r2SCAN molecular dynamics run on bare W(100) surface, one impact of a neutral 25 eV He atom, normal incidence, impact parameters 1.36 Å to top-layer W and 1.23 Å to W at depth 1.5 Å, slab at 0 K, depth measured from the topmost host atom, positive inward (remark: one trajectory, not a mean) finished: distance of the incident particle from the nearest target atom 0.4 fs into the simulation = 3.50 Å, distance of the incident particle from the nearest target atom 2.2 fs into the simulation = 2.91 Å, distance of the incident particle from the nearest target atom 4.1 fs into the simulation = 2.35 Å, distance of the incident particle from the nearest target atom 6 fs into the simulation = 1.86 Å, distance of the incident particle from the nearest target atom 8 fs into the simulation = 1.50 Å, distance of the incident particle from the nearest target atom 10 fs into the simulation = 1.46 Å
r2SCAN molecular dynamics run on Cl/Si(100) at a coverage of 10.2 atoms/nm² (starting from the clean p(2×2) buckled-dimer surface), one impact of a neutral 25 eV Ar atom, incident along the normal, on a line that passes 1.55 Å from Cl 0.7 Å below the top and 1.81 Å from Cl 1.9 Å below the top, slab at 0 K, depths below the host's highest atom, negative above it (remark: one trajectory, not a mean) finished: distance of the incident particle from the nearest target atom 40.9 fs into the simulation = 1.92 Å, distance of the incident particle from the nearest target atom 90.7 fs into the simulation = 2.53 Å, distance of the incident particle from the nearest target atom 196.8 fs into the simulation = 2.69 Å, distance of the incident particle from the nearest target atom 340.8 fs into the simulation = 2.97 Å, distance of the incident particle from the nearest target atom 445.8 fs into the simulation = 4.10 Å